DFT results

| Formula | Space group | System | Method | Remark | ¹⁷⁷Hf isotropic hyperfine parameter a_iso [MHz] | ¹⁷⁷Hf dipolar HFC A_dip (A∥ = A_iso + 2A_dip) [MHz] |
|---|---|---|---|---|---|---|
| monoclinic hafnium oxide | P21/c | point defect Ru_Hf, charge -3, spin 1/2, about C1 symmetry, nucleus: Hf with 7 O at 2.07 to 2.33 Å and 1 Ru at 2.67 Å, 2.67 Å from the atom with the most spin | DD-PBE0 on HSE06 geometries | hardly checked against measurements for such a metal; this charge is never the stable one; the isotropic part lacks core polarization | -4.25 | -0.40 |